DFT results

formula & theory & energy over the unstrained binaries [meV per cation] \\
\hline
C dopant in Al$_{37}$Ga$_{4}$In$_{4}$B$_{3}$N$_{48}$ & HSE (32% exact exchange) & 182 \\
S dopant in Al$_{40}$Ga$_{6}$In$_{2}$N$_{48}$ & HSE (32% exact exchange) & 30 \\
Al$_{12}$Ga$_{36}$N$_{48}$:Ge at a strain of +2% & HSE (32% exact exchange) & 10 \\
C in Al18Ga30N48 at −0.5% strain & HSE (32% exact exchange) & 16 \\
Sn in Al30Ga14In4N48 at −1% strain & HSE (32% exact exchange) & 63 \\
Sn dopant in Al$_{27}$Ga$_{19}$In$_{2}$N$_{48}$ & HSE (32% exact exchange) & 33 \\
S in Al36Ga10B2N48 at +1% strain & HSE (32% exact exchange) & 75 \\
Al$_{40}$Ga$_{6}$In$_{1}$B$_{1}$N$_{48}$:Ge at a strain of −2% & HSE (32% exact exchange) & 97 \\
O in Al45In3N48 & HSE (32% exact exchange) & 39 \\